crystal, symmetry, system, method, remark, result
wurtzite AlN, P63mc, "Hf on Al's site next to S on N's site, charge 0, spin 1, about C3v symmetry, nucleus: S with 3 Al at 2.19 Å and 1 Hf at 2.40 Å, part of the defect, 2.4 Å from the atom with the most spin", HSE, the isotropic part lacks core polarization, isotropic ³³S hyperfine coupling a -13.8 MHz; axial ³³S hyperfine coupling b (A∥ = a + 2b) -0.61 MHz
reaction HfHCpN* → HfCpN* + H* on Hf/N-terminated HfN(100), -, -, r2SCAN+rVV10//rev-vdW-DF2, this method puts whole depositions too far uphill, reaction energy (each species adsorbed separately) 0.79 eV